Computed values

Within ωB97M-V/SMD//B3LYP-D4, the aqueous-phase reaction of F⁻ with Si(OH)₃-SiH₃ (Si cluster model) that breaks the Si-Si bond (6 further explicit waters, etchant at 1 mol/L, associative path) (remark: this method missed its lab check) is found to have a gas-phase electronic contribution to the activation free energy at 25 °C of -81.0 kJ mol⁻¹, a solvation part of ΔG_act (continuum model, T = 25 °C) of 68.4 kJ mol⁻¹, a zero-point vibrational energy (ZPVE) contribution to the Gibbs energy of activation at 25 °C of 1.9 kJ mol⁻¹, a ΔH‡_thermal (25 °C, excl. ZPE) of 2.3 kJ mol⁻¹ and an entropic contribution (−TΔS‡) to the Gibbs free energy of activation at 25 °C of 47.8 kJ mol⁻¹. Within r2SCAN+rVV10//rev-vdW-DF2, the reaction Ti(N(CH3)2)2* → Ti(CH3NCH2)(N(CH3)2)* + H* on Al-terminated γ-TiAl(110) (remark: the same calculation in rev-vdW-DF2 missed its lab check; the energy of spin polarization is rev-vdW-DF2's; the barrier may be too low, as DFT didn't follow the whole path; the slab's lower magnetic state isn't used) is found to have a barrier height from the adsorbed reactant to the transition state of 0.56 eV. solid C6H18SSi2 (SMILES C[Si](C)(C)S[Si](C)(C)C) (molecular crystal, space group C2/c, 2 formula units per primitive cell) was studied in rev-vdW-DF2, where its density equals 1.089 g/cm³, its lattice parameter along the unique axis equals 5.631 Å and its lowest Γ-point optical phonon wavenumber equals 34 1/cm. The nitrogen–hydrogen complex (N_O–Hᵢ) in monoclinic ZrO₂ (in its lowest form at each charge) was studied in DD-r2SCAN (remark: the pair may not be bound; not checked against measurements), where its relaxation volume ΔV_rel of the -2 charge state, Fermi energy at the valence band edge equals 7.7 Å^3, its relaxation volume in charge state -2 with the Fermi level at the conduction band minimum equals 7.1 Å^3, its change in formation energy per unit tensile biaxial strain in the (001) plane for charge state -2 with the Fermi level at the valence band maximum equals -163 meV/% and its slope of defect formation energy vs. tensile strain, uniaxial stress along [100], charge -2, Fermi level at the valence band edge equals -146 meV/%. Within a collision-limit estimate on ωB97M(2)//PBE0-D3(BJ), the gas-phase reaction GeHI3 → GeI3 + H (remark: not checked against measurements) is found to have a log10 k_∞ (s⁻¹), upper bound, 200 °C of -16.1, a log10 k_∞ (s⁻¹), upper bound, 300 °C of -10.4 and a log10 k_∞ (s⁻¹), upper bound, 400 °C of -6.3. A Ga atom (neighbours O at 1.81, 1.83 and 1.85 Å; H at 1.64 Å; nearest metal Ga at 2.99 Å; 1.63 Å from the defect) at an O vacancy holding one H (charge +1; as H on metal; the missing O was bonded to 2 In and 1 Ga; nearest metals Ga at 1.6 Å, In at 2.1 Å, In at 2.9 Å, In at 3.1 Å and Ga at 3.2 Å) in amorphous indium gallium zinc oxide with an atomic ratio of In:Ga:Zn = 4:2:3 was studied in r2SCAN (remark: not checked against measurements; a learned potential made the glass; without the cell's charged background, about 0.2 eV higher per unit of positive charge; with the core hole its sign may differ), where its initial-state Ga 1s core-level binding energy shift relative to the Ga average in the defect-free film equals 0.36 eV and its ΔE_B(Ga 1s, initial state) with respect to the same site in the defect-free cell equals 0.36 eV. the gas-phase dissociative electron attachment e⁻ + ZnCl(dmp) → Zn(dmp)⁻ (rearranged) + Cl (dmp: 3-dimethylaminopropyl) was studied in B2GP-PLYP-D3(BJ)//ωB97X-D3(BJ) (remark: not checked against measurements), where its E_th (thermochemical, 0 K) equals 4.42 eV. Within B2GP-PLYP-D3(BJ)//ωB97X-D3(BJ), gaseous Sb(SiMe3)3 (name: tris(trimethylsilyl)antimony) (remark: not checked against measurements; the ion is at best metastable) is found to have an adiabatic electron affinity EA_ad of -0.47 eV and an E(neutral) − E(anion) at the anion's equilibrium geometry of 0.94 eV. Within LAK on r2SCAN geometries, an O atom (neighbours Ga at 1.79 Å (which has 3 O), In at 2.11 Å (5 O), In at 2.29 Å (5 O); 2.33 Å from the defect) at an O vacancy holding one H (charge +1; as H on metal; the missing O was bonded to 2 In, 1 Ga and 1 Zn; nearest metals Ga at 1.6 Å, Zn at 2.0 Å, In at 2.2 Å, In at 2.6 Å and Zn at 3.3 Å) in amorphous InGaZnO4 (cooled at 3 K/ps) (remark: such values missed their lab check; a learned potential made the glass; the sign means little, as η is near 1) is found to have a ¹⁷O quadrupolar coupling constant C_Q of -3.82 MHz and a η (EFG) of 0.99. Within transition-state theory on r2SCAN+rVV10, tricarbonyl(trimethylenemethane)ruthenium adsorbed on a full inhibitor layer of trimethoxy(propyl)silane (bound by Si(nPr)(OMe)3 → SiC5H13O2* + CH3O*; 1.7 per nm²) on bare TiN(100) (1.78 nm² cell) (remark: not checked against measurements; its electronic state is in doubt; with estimated vibrations) is found to have a log10(k_des/s⁻¹) for molecular desorption at 150 °C of 12.8. Hf-alloyed anatase TiO₂ with 5 Hf on the Ti sublattice per 8 formula units (one quasi-random cell, stress-free, space group P2, the ideal anatase cell's axes a ≤ b) was studied in PBEsol on r2SCAN+rVV10 geometries (remark: not checked against measurements), where its mean Born dynamical charge of titanium in the a direction equals 5.77 e, its mean Born charge of titanium in the b direction equals 5.77 e, its mean Born effective charge Z*_cc of Ti equals 5.12 e, its mean Born dynamical charge of hafnium in the a direction equals 5.66 e, its mean Born charge of hafnium in the b direction equals 5.66 e and its mean Born effective charge Z*_cc of Hf equals 5.18 e. Within HSE06 ΔSCF on r2SCAN+rVV10 geometries, a C atom (bonded to H, 2 C and Y; one of 12 alike) of intact adsorbed Y(MeCp)3 on α-cristobalite SiO2(101) with 4.9 single silanols per nm² (coverage 0.61 per nm²) (remark: its lab check passed, but had no case like this) is found to have an E_B(C 1s) (adsorbate-free surface E_vac = 0, calibrated to one experimental line) of 289.00 eV. Within r2SCAN+rVV10, an m-HfO₂ (110) slab in vacuum (P21/c, 8 cation layers) (with 1 × (O replaced by NH) on each face per 38 Å² cell) (remark: not checked against measurements) is found to have a distance between cation planes 1 and 2, counting inward from the surface (average of top and bottom faces) of 1.278 Å, a distance between cation planes 2 and 3, counting inward from the surface (average of top and bottom faces) of 2.239 Å, a distance between cation planes 3 and 4, counting inward from the surface (average of top and bottom faces) of 1.435 Å and a distance between cation planes 4 and 5, counting inward from the surface (average of top and bottom faces) of 2.156 Å. Within r2SCAN+rVV10, chromium replacing cadmium in wurtzite CdS (space group P6₃mc, hexagonal) is found to have a number of unpaired electrons per defect of charge +2 of 2, a number of unpaired electrons per defect of charge +1 of 3, a number of unpaired electrons per defect of charge 0 of 4, an on-site magnetic moment of Cr in the +2 charge state, integrated over the PAW sphere of 2.10 Bohr magnetons, an on-site magnetic moment of Cr in the +1 charge state, integrated over the PAW sphere of 2.72 Bohr magnetons and an on-site magnetic moment of Cr in the 0 charge state, integrated over the PAW sphere of 3.29 Bohr magnetons. Within r2SCAN+rVV10, the reaction MoOF4 → MoF4* + O* on bare W(110) (1.13 nm² cell) is found to have a d_TS(Mo–O) of the bond cleaved in the reaction of 2.35 Å, a lower limit of the transition-state imaginary frequency of 101 1/cm and a zero-point vibrational energy (ZPVE) correction to the transition-state energy vs separated reactants of -0.02 eV. The reaction PH3(g) → PH2* + H* (dissociative adsorption) at the two atoms of one dimer (bare Ge and bare Ge) on adsorbate-free Ge₀.₈₇₅Sn₀.₁₂₅(001)-(2×1) with its in-plane lattice constrained to that of Ge (−1.9%) (2.56 nm² cell) was studied in RPBE//r2SCAN+rVV10 (remark: not checked against measurements; one random arrangement of the alloy), where its E_ads before reaction (negative = bound) equals -0.39 eV and its reaction energy relative to the separated reactants equals -0.81 eV. the reaction Pt(CH3)2(cod)(g) + SiCl4(g) → PtSi(s) + 2 CH2CHCCH(g) + 2 CH3(g) + 4 HCl(g) (cod: 1,5-cyclooctadiene) was studied in CCSD(T) with measured sublimation enthalpies and rev-vdW-DF2's formation energy of the solid, where its ΔH_298K for the reaction equals 9.24 eV. Within r2SCAN ΔSCF, a gold interstitial defect in beta-Si₃N₄ (space group P6₃/m, hexagonal) (charge +1, atom: N with 3 Si at 1.77 to 1.78 Å and 1 Au at 2.37 Å, 2.4 Å from the defect) (remark: such values missed their lab check) is found to have a N 1s core-level shift relative to the same site in the perfect crystal of 0.90 eV, a ΔE_B(N 1s) relative to the perfect-crystal N site average of 1.00 eV, a N 1s initial-state CLS vs. the equivalent site in defect-free bulk of 1.34 eV and a ΔE_B(N 1s) due to final-state effects (vs. the same site in the pristine host) of -0.44 eV. Within harmonic transition-state theory on optB88-vdW//rev-vdW-DF2, CCCCC* → CCCC* + C* on Ru(0001) (remark: the same calculation in rev-vdW-DF2 missed its lab check on barriers) is found to have a 200 °C forward rate constant, log10(k/s⁻¹) of 2.0, a 300 °C forward rate constant, log10(k/s⁻¹) of 3.9, a 400 °C forward rate constant, log10(k/s⁻¹) of 5.2 and a log10(k_rev/s⁻¹) at 300 °C, per site at unit coverages of 2.0. one Sn atom on a free-standing octahedral (1T) TiS₂ monolayer missing one S atom from the upper face and a nearest S atom from the lower face was studied in HSE06+rVV10 on r2SCAN+rVV10 geometries (remark: not checked against measurements; the empty opening is metastable), where its activation energy for penetration of the sheet from the site where it lands equals 1.56 eV and its energy barrier for passing through the monolayer from its lowest-energy site equals 1.64 eV. one Ru atom on a free-standing 1H-MoS₂ sheet with a MoS3 vacancy complex cut from the top side, three S neighbours of the missing Mo being absent was studied in r2SCAN+rVV10 (remark: not checked against measurements; assumes that the spin changes freely; leaving the opening costs more), where its through-layer migration barrier for an atom landing on the upper face, relative to its landing site equals 0.86 eV and its through-layer migration barrier for an atom landing on the lower face, relative to its landing site equals 0.01 eV. Within transition-state theory on r2SCAN+rVV10, the reaction BuPO3H2 → O2P(OH)Bu* + H* (by O-H scission; BuPO3H2 = butylphosphonic acid) on native oxide of molybdenum, modeled as amorphous MoO₃ with 4.1 OH per nm² (1.46 nm² cell, gas at 10 Pa) (remark: this method missed its lab check on sticking probabilities; a higher saddle may lie on the way; no saddle was found; one patch of a glass that a learned potential made; the path is probably at a poor site; the product can fall back, so it assumes a further step that takes 1 s) is found to have a log₁₀ of the net reaction rate per surface site (s⁻¹) at 150 °C, side reactions ignored of -5.3, a log₁₀ of the net reaction rate per surface site (s⁻¹) at 250 °C, side reactions ignored of -4.5, a log₁₀ of the net reaction rate per surface site (s⁻¹) at 350 °C, side reactions ignored of -5.7 and a log₁₀ of the net reaction rate per surface site (s⁻¹) at 450 °C, side reactions ignored of -7.2. polar orthorhombic (Pca21) ZrO2 with Sc on 6.25% of the cation sites and compensating vacancies on 1.56% of the O sites ((111) film at +2% biaxial strain, one quasi-random Zr30Sc2O63 cell, uniform polarization reversal with oxygen crossing the cation planes, through Pbcm) was studied in PBEsol (remark: the same calculation in r2SCAN+rVV10 missed its lab check; real films switch at far lower fields), where its ideal coercive field from the steepest point of the switching energy profile, forward equals 15.7 MV/cm and its theoretical intrinsic coercivity from the steepest slope of the polarization-reversal path, backward equals 16.0 MV/cm. Within r2SCAN, Al on Ga's site next to interstitial Ga in β-Ga2O3 (space group C2/m) (charge +1, at a 4-fold site of Ga, Cs symmetry, atom: the defect's Al, with 4 O and 1 Ga as neighbours) (remark: the structure may be metastable in r2SCAN) is found to have an on-site force constant along the stiffest axis (all other atoms fixed) of 40.2 eV/Å², an intermediate principal value of the onsite force-constant tensor Φ_ii (all other atoms clamped) of 28.2 eV/Å² and a smallest eigenvalue of the on-site force-constant matrix with all other atoms held fixed of 18.0 eV/Å².